Relaxed structures from a DFT study of these cases:
- solid Dy(C12H26N5)(C5H5)2 (C12H26N5 has SMILES CC(C)N=C(N=C(N(C)C)N(C)C)[N-]C(C)C); molecular crystal
- gaseous Dy(C12H26N5)(C5H5)2 (C12H26N5 has SMILES CC(C)N=C(N=C(N(C)C)N(C)C)[N-]C(C)C)

They can include metastable forms, forms that only their symmetry keeps from distorting, and reference structures, such as a clean host or a free molecule. Many lattices were held, and may come from another functional.

The crystal (Dy(C12H26N5)(C5H5)2), relaxed in rev-vdW-DF2 with the lattice free:
{"group": "P-1", "cell": {"a": 9.572, "b": 10.176, "c": 12.829, "alpha": 73.97, "beta": 70.2, "gamma": 86.23}, "sites": [["C", "2i", 0.0206, 0.6884, 0.1607], ["C", "2i", 0.0463, 0.1227, 0.1471], ["C", "2i", 0.0769, 0.9806, 0.7666], ["C", "2i", 0.0821, 0.5517, 0.7558], ["C", "2i", 0.083, 0.2634, 0.2629], ["C", "2i", 0.1348, 0.5103, 0.0663], ["C", "2i", 0.1374, 0.3808, 0.3894], ["C", "2i", 0.1475, 0.3061, 0.5078], ["C", "2i", 0.1528, 0.0598, 0.0561], ["C", "2i", 0.2146, 0.9309, 0.4398], ["C", "2i", 0.2406, 0.5084, 0.3368], ["C", "2i", 0.2468, 0.8705, 0.3472], ["C", "2i", 0.2965, 0.402, 0.7609], ["C", "2i", 0.3138, 0.5947, 0.5921], ["C", "2i", 0.3519, 0.962, 0.4489], ["C", "2i", 0.3715, 0.8514, 0.8907], ["C", "2i", 0.3885, 0.7437, 0.8372], ["C", "2i", 0.4035, 0.8641, 0.2992], ["C", "2i", 0.4584, 0.823, 0.9641], ["C", "2i", 0.4686, 0.9202, 0.3625], ["C", "2i", 0.4718, 0.3034, 0.0428], ["C", "2i", 0.4851, 0.6475, 0.8791], ["Dy", "2i", 0.3459, 0.1311, 0.2501], ["H", "2i", 0.0082, 0.7893, 0.8958], ["H", "2i", 0.0126, 0.2403, 0.9085], ["H", "2i", 0.0215, 0.414, 0.4021], ["H", "2i", 0.0278, 0.0666, 0.7184], ["H", "2i", 0.0518, 0.2989, 0.756], ["H", "2i", 0.0726, 0.2151, 0.5475], ["H", "2i", 0.0946, 0.0208, 0.0094], ["H", "2i", 0.1046, 0.9477, 0.4959], ["H", "2i", 0.1107, 0.4097, 0.0593], ["H", "2i", 0.1186, 0.374, 0.5654], ["H", "2i", 0.1359, 0.7172, 0.1476], ["H", "2i", 0.1377, 0.0223, 0.8102], ["H", "2i", 0.1459, 0.5878, 0.9843], ["H", "2i", 0.1559, 0.9314, 0.7048], ["H", "2i", 0.1659, 0.8341, 0.3182], ["H", "2i", 0.2059, 0.5819, 0.3892], ["H", "2i", 0.2089, 0.9728, 0.0971], ["H", "2i", 0.2296, 0.3655, 0.8523], ["H", "2i", 0.2394, 0.1352, 0.9929], ["H", "2i", 0.2423, 0.5077, 0.081], ["H", "2i", 0.2431, 0.5604, 0.2487], ["H", "2i", 0.2463, 0.6653, 0.5489], ["H", "2i", 0.262, 0.2719, 0.4992], ["H", "2i", 0.3047, 0.9409, 0.877], ["H", "2i", 0.3223, 0.3142, 0.7232], ["H", "2i", 0.3335, 0.7356, 0.7771], ["H", "2i", 0.355, 0.4792, 0.3331], ["H", "2i", 0.3648, 0.0084, 0.5123], ["H", "2i", 0.377, 0.5303, 0.5365], ["H", "2i", 0.3937, 0.6568, 0.6055], ["H", "2i", 0.3966, 0.3527, 0.9974], ["H", "2i", 0.4027, 0.4454, 0.7548], ["H", "2i", 0.4128, 0.0694, 0.6537], ["H", "2i", 0.4628, 0.8223, 0.227], ["H", "2i", 0.4689, 0.8864, 0.0173], ["H", "2i", 0.4792, 0.447, 0.1446], ["N", "2i", 0.0146, 0.5468, 0.1579], ["N", "2i", 0.055, 0.6822, 0.7274], ["N", "2i", 0.1332, 0.1682, 0.2044], ["N", "2i", 0.1744, 0.2883, 0.3163], ["N", "2i", 0.219, 0.5069, 0.7003]]}

A free molecule (22 C, 1 Dy, 36 H and 5 N atoms), relaxed in rev-vdW-DF2:
64
pbc="F F F"
H -4.122 3.156 -2.102
H -3.433 3.186 -3.753
H -2.496 3.837 -2.376
H -3.004 -0.321 -2.594
H -4.073 0.749 -3.557
H -4.281 0.62 -1.779
H -0.215 2.553 0.46
H 0.594 3.843 -0.476
H 1.22 2.161 -0.527
H 0.965 2.698 -3.033
H -0.096 4.132 -2.929
H -0.69 2.63 -3.705
H -0.7 -0.083 3.997
H -1.847 1.271 4.166
H -0.217 1.558 3.492
H -3.17 -0.591 1.162
H -3.62 0.059 2.766
H -2.515 -1.341 2.646
H 0.168 -2.851 -2.071
H -0.34 -2.053 -3.587
H -1.321 -1.873 -2.102
H 2.54 0.085 -2.326
H 2.021 -0.999 -3.649
H 2.461 -1.676 -2.059
H -1.931 1.512 1.671
H 0.074 0.168 -2.617
H 4.096 -1.629 3.283
H 4.691 -1.162 0.692
H 2.408 0.304 4.116
H 3.373 1.065 -0.076
H 1.955 1.968 2.038
H 3.285 -3.956 1.664
H 1.826 -3.339 3.851
H 1.624 -4 -0.461
H -0.739 -2.999 3.072
H -0.861 -3.38 0.407
N -1.641 0.605 -0.679
C -1.575 1.581 -1.538
N -2.597 1.733 -2.462
N -0.579 2.541 -1.607
N -0.515 -0.011 1.321
N 0.506 -0.499 -0.654
C -3.188 3.049 -2.687
C -3.54 0.634 -2.601
C 0.305 2.779 -0.479
C -0.08 3.029 -2.886
C -1.059 0.849 3.525
C -2.801 -0.386 2.176
C -0.294 -1.944 -2.491
C 1.969 -0.826 -2.563
C -1.59 0.556 2.121
C 0.518 -0.702 -2.093
C -0.549 0.064 -0.022
C 3.718 -0.806 2.679
C 4.024 -0.566 1.314
C 2.827 0.207 3.114
C 3.334 0.611 0.912
C 2.593 1.087 2.022
C 2.216 -3.751 1.684
C 1.449 -3.424 2.833
C 1.341 -3.773 0.567
C 0.1 -3.251 2.424
C 0.032 -3.462 1.024
Dy 1.447 -1.227 1.342
